Simulation summary

cesium sodium magnesium arsenide (CsNaMg2As2) in #99 | M05-2X | computed Eg^dir 3.415 eV
lead cadmium tin antimonide (PbCdSn2Sb4) in #82 | PET-OMat-S (machine-learned potential) | lowest zone-center optical phonon frequency (negative if imaginary) 19.70 cm-1